Task: estimate the PBEsol result for the band of the antisymmetric Si-H stretch of SiH3 bonded to Si (2 modes per cell) at the reacting site after the step SiH3Cl(g) → SiH3* + Cl* (at the two atoms of one dimer (bare Si and bare Si)) on (2×1) Si(001) with H termination everywhere else (2.4 nm² surface cell) (remark: the product may have lower forms).
Answer: ω_harm (intensity-weighted mean) 2153 cm^-1

Task: estimate the PBEsol on rescaled r²SCAN geometries result for cleavage on the (111) plane of PbS (Fm-3m) (cut between atomic planes 1.73 Å apart, with Pb outermost on one side and S on the other) (remark: not checked against measurements; may be of another magnetic state).
Answer: ideal cleavage strength (rigid separation, estimated at the opening where the r2SCAN stress peaks) 15.5 GPa

Task: estimate the HISS result for nitrogen substituting for oxygen in amorphous gallium zinc oxide with Ga:Zn = 1:2 (per-site values, averaged) (remark: a learned potential made the glass; not checked against measurements, and a related check on crystals missed; a single hole may be bound too weakly).
Answer: (+/0) level's depth below the conduction band minimum 1.89 eV, (0/-) level's depth below the conduction band minimum 1.41 eV, (+/0) level relative to the valence band maximum 1.78 eV and (0/-) level relative to the valence band maximum 2.26 eV

Task: estimate the r²SCAN result for vacancy-mediated Be diffusion in orthorhombic titanium disilicide (Fddd, no. 70) (Si sublattice, paired with V_Si, lattice parameters a < b < c, rich limits at the elemental references or the onset of spontaneous vacancy formation, other compounds not considered) (remark: this method missed its lab check; diffusion in real samples may be far faster).
Answer: Q with thermal equilibrium vacancies (Ti-rich limit) 2.35 eV and Q with thermal equilibrium vacancies (Si-rich limit) 3.14 eV

Task: estimate the HSE06 on r²SCAN geometries result for an O atom (bonded to 4 In; 2.72 Å from the defect) at an O vacancy holding one H (charge -1; as H on metal; the missing O was bonded to 4 In; nearest metals In at 2.0 Å, In at 2.3 Å, In at 2.3 Å, In at 2.3 Å and In at 3.6 Å) in a-InGaO (In:Ga = 3:1) (remark: such values missed their lab check; a learned potential made the glass; it may ionize in a larger cell; metals trap two of the electrons, and in HSE06 such forms are almost never as stable as charge +1; the sign means little, as η is near 1).
Answer: electric quadrupole coupling constant C_Q of the O-17 nucleus -2.33 MHz

Q: What does DD-PBE0 on HSE06 geometries give for Cu_Ge in germanium (at the measured lattice, charge 0, spin 1/2, about Cs symmetry, nucleus: Cu with 4 Ge at 2.30 to 2.38 Å, part of the defect and with the most spin) (remark: not checked against measurements; probably depends on the cell's size; sensitive to the k-mesh; rough, as it's sensitive to the k-mesh)?
A: The copper-63 quadrupolar coupling constant is 33.2 MHz.

Task: estimate the one-shot HSE06 on r²SCAN+rVV10 orbitals and geometries result for an unsupported 6-cation-layer Hf0.5Zr0.5O2 (001) slab cleaved from the monoclinic P21/c phase (Hf–Zr plane-alternated film, 2×1 periodicity, bare, 1 Sr_Hf and 1 V_O per cell of area 53 Å², dopants in the middle layers) (remark: not checked against measurements).
Answer: energy to dissolve NaCl-structure SrO in the host and precipitate monoclinic HfO2 1.244 eV per Sr

Task: estimate the PBEsol ΔSCF on r²SCAN+rVV10 geometries result for a Cl atom (bonded to Al, and to Zr of the surface; accepting an H bond from O) of intact adsorbed AlCl3 on OH-terminated m-ZrO2(-111) (4.5 bridging OH nm⁻²) (coverage 0.75 × 10¹⁴ cm⁻²) (remark: not checked against measurements; a bond of the surface opens).
Answer: chemical shift ΔE_b of the chlorine 2p3/2 binding energy relative to chlorine bonded to aluminum in AlCl3 vapour -2.56 eV

Task: estimate the ωB97M-V/SMD//B3LYP-D4 result for the formation of In(OH)(NH2)2(NH3) and In(NH2)3(NH3) from H2O and In(NH2)2(NH3)(NHIn(NH2)2(NH3)) in an aqueous medium (undissociated species, c = 1 mol/L, pure H2O as implicit solvent only) (remark: checked against only a few measurements).
Answer: Δ_rG(25 °C) -23.9 kJ mol⁻¹ and change in electronic energy on reaction 8.1 kJ mol⁻¹

Task: estimate the rev-vdW-DF2 result for a WS2 monolayer on a polar CuBiP2S6 monolayer (commensurate 2×2/1×1 heterobilayer, strain applied to the polar layer, whose dipole points at WS2 on its Cu side) (remark: not checked against measurements; this method probably binds layers somewhat too strongly).
Answer: interlayer BE 17.88 meV/Å²

Q: What does transition-state theory on r²SCAN+rVV10 with PBEsol's prefactor give for Zn/Ta(110), single adatom at a close-packed step (remark: this method missed its lab check on barriers; the program warned about an electronic state; the slab's magnetism may be an artefact; the prefactor is assumed, and may be tenfold off)?
A: The step-down rate per path via exchange with a step-edge atom at 25 °C is 0.0071 s⁻¹, the step-down rate per path via exchange with a step-edge atom at 100 °C is 5.2 s⁻¹, the step-down rate per path via exchange with a step-edge atom at 250 °C is 9700 s⁻¹ and the step-down rate per path via exchange with a step-edge atom at 400 °C is 630000 s⁻¹.

Task: estimate the r²SCAN+rVV10 result for the reaction Ga(CH3)3(g) → Ga(CH3)2* + CH3* (dissociative adsorption; Ga(CH3)2 goes to the N atom and CH3 to the Sc atom) at two bonded surface atoms (bare Sc and bare N) on clean GaN(10-10) (1.32 nm² cell) (remark: not checked against measurements).
Answer: ΔE_ads before reaction (negative if bound) -2.30 eV

Q: What does r²SCAN give for the O-site N dopant in amorphous InGaZnO (In/Ga/Zn = 2/3/1) (at an O site with original bond lengths of 1.81 and 1.87 Å (Ga–O) and 2.25 Å (In–O)) (remark: a learned potential made the glass; not checked against measurements, and a related check on crystals missed; a single hole may be bound too weakly; one site in one model)?
A: The (+/0) level's depth below the conduction band minimum is 0.43 eV and the (+/0) level relative to the valence band maximum is 1.06 eV.

Task: estimate the rev-vdW-DF2 result for substitutional Rh at the Zr site 4.3 Å below the Si-terminated ZrSi2(021) surface (b > a > c) (remark: this method missed its lab check on pure metals).
Answer: substitution energy of Rh for Zr relative to bulk Rh and bulk Zr 2.61 eV and E_segr from a like site at 4.6 Å depth to this site (negative if exothermic) 0.15 eV

Task: estimate the HSE06-D3(BJ)//r²SCAN+rVV10 result for the etch reaction 1/2 Ga2O3(s) + 3 HCl(g) + DME(g) → GaCl3(DME)(g) + 1.5 H2O(g) (DME = 1,2-dimethoxyethane) of bulk Ga2O3 (C2/m) (remark: only r2SCAN+rVV10 has a lab check's verdict).
Answer: overall reaction energy, normalised to the number of atoms removed -1.13 eV

Task: estimate the RPBE//rev-vdW-DF2 result for CCHCHCHCO adsorbed on Rh(100) (remark: the same calculation in rev-vdW-DF2 missed its lab check).
Answer: formation energy (gas-phase references: CH4, H2O, H2) 6.90 eV

Q: What does r²SCAN on HSE06 geometries give for a nearest-neighbor Si_Hf–Zr_Hf pair in orthorhombic hafnium(IV) oxide (Pca2_1, no. 29) (charge +1, spin 1/2, about C1 symmetry, nucleus: O with 1 Si at 1.78 Å, 1 Hf at 2.48 Å and 1 Zr at 2.71 Å, with the most spin) (remark: the electron may be partly the host's own)?
A: The ¹⁷O nuclear quadrupole coupling e²Qq/h is -9.72 MHz and the site spin magnetisation (Voronoi-cell integration) is 0.664 electrons.

Task: estimate the r²SCAN+rVV10 result for the band of the C-H stretch of CH3 bonded to Mo and Si (the highest in wavenumber of 3 such; 2 modes per cell) at the reacting site before the step F* + SiMe3* → SiMe3F (earlier: SiMe3F dissociates at its bond to F) on bare Mo(110) surface (1.1 nm² surface cell) (remark: such values missed their lab check in r2SCAN+rVV10).
Answer: ω_harm (intensity-weighted mean) 3028 cm^-1, anharmonic vibrational frequency in the Morse approximation 2898 cm^-1 and harmonic frequency with H replaced by D 2198 cm^-1

Q: What does r²SCAN give for an In atom (bonded to 6 O; 3.80 Å from the defect) at an O vacancy (charge 0; the missing O was bonded to 4 In; nearest metals In at 1.8 Å, In at 2.0 Å, In at 2.4 Å, In at 2.7 Å and In at 3.6 Å) in a-In–Ga–Zn–O with cation ratio In:Ga:Zn = 4:1:1 (remark: not checked against measurements; a learned potential made the glass; it may ionize in a larger cell; with the core hole its sign may differ)?
A: The initial-state In 1s core-level binding energy shift relative to the In average in the defect-free film is -0.42 eV and the initial-state In 1s core-level binding energy shift relative to the same atom in the defect-free structure is 0.16 eV.

Task: estimate the RPBE result for hexagonal moly disilicide (P6_222, no. 180) (C40, [01-10](0001) shear, all other σ_ij = 0) (remark: not checked against measurements; treated as a metal, though r2SCAN gives it a small gap).
Answer: shear strain (engineering) at peak stress 21 %

Task: estimate the r²SCAN result for an O atom (bonded to 2 In and 2 Zn; 3.25 Å from the defect) at an O vacancy (charge +2; the missing O was bonded to 1 In and 2 Zn; nearest metals Zn at 2.0 Å, In at 2.1 Å, Zn at 2.4 Å, Zn at 3.4 Å and Zn at 3.4 Å) in a-InZnO (In:Zn = 1:1) (remark: not checked against measurements; a learned potential made the glass; includes a lasting rearrangement of the glass; without the cell's charged background, about 0.2 eV higher per unit of positive charge; with the core hole its sign may differ).
Answer: initial-state O 1s core-level binding energy shift relative to the O average in the defect-free film 0.55 eV and initial-state O 1s core-level binding energy shift relative to the same atom in the defect-free structure 0.16 eV

Task: estimate the r²SCAN result for VN (Fm-3m) (in tension along [111], other stresses relaxed) (remark: in r2SCAN the structure is unstable, or nearly so, even before it's strained).
Answer: dilatation at 45% applied strain in tension 20.5 %, dilatation at 47.5% applied strain in tension 21.7 %, dilatation at 50% applied strain in tension 23.2 %, dilatation at 52.5% applied strain in tension 24.7 %, dilatation at 55% applied strain in tension 26.2 % and dilatation at 57.5% applied strain in tension 27.6 %

Q: What does PBEsol on r²SCAN geometries give for vacancy-mediated Cd diffusion in hexagonal Ti2AlC (P6_3/mmc, no. 194) (substitutional on the Al site, paired with V_Al) (remark: the same calculation in r2SCAN missed its lab check)?
A: The diffusion activation energy at constant vacancy concentration is 0.72 eV.

Task: estimate the r²SCAN result for Al diffusion along the Σ11 (332)[1-10] symmetric tilt grain boundary in fcc Cu (remark: this method missed its lab check).
Answer: energy of the segregated solute minus that at its most stable site in bulk Cu -0.12 eV